DFT results

[DFT-PBEsol] LaFeSi2 (space group Cmcm, orthorhombic): formation energy per atom = -0.72 eV/atom
[PET-MAD-S 1.6 (machine-learned potential)] Ba2Cu2AsSbF2 (space group P4mm) (remark: doubtful: it relaxed to a cell whose proportions differ from the given one's by over 8%): formation energy per atom = -1.92 eV/atom
[DFT-HSE06] WMoS4, two-dimensional structure (remark: doubtful: it includes the strain energy of another functional's geometry): formation energy per atom = -0.91 eV/atom
[HSE06+D3(BJ)] C3H20N4Se10 (space group Fmm2, orthorhombic): formation energy per atom = -0.06 eV/atom